Cu3PdO6 (space group P2/m) by r2SCAN -> slope of ln(magnetic moment) vs. ln(volume) 0.62, B 194 GPa
BaScZn10 (space group Pmmm) by r2SCAN -> Ba 5d partial density of states at the Fermi level per eV per Ba atom 0.77, Sc 3d partial density of states at the Fermi level per eV per Sc atom 1.00, Zn 3d partial density of states at the Fermi level per eV per Zn atom 0.006
YSc3C2Te2 (space group P3m1) by r2SCAN -> unscreened free-electron (Drude) plasma energy 2.31 eV, smallest principal Drude plasma energy ħω_p 1.15 eV, lowest plasmon energy 0.72 eV, width Δ(ħω) of the transparency band above the plasmon 0.00 eV, fraction of incident sunlight absorbed by an opaque specimen 62 %, visible transmittance T_vis at a film thickness of 10 nm 36 %
AgTeSe (space group R3m) by r²SCAN+rVV10 -> optical absorption per unit volume of a small spherical particle in water between 400 and 700 nm 24 μm²/μm³, optical absorption per unit volume of a small spherical particle in water between 700 and 1350 nm 17 μm²/μm³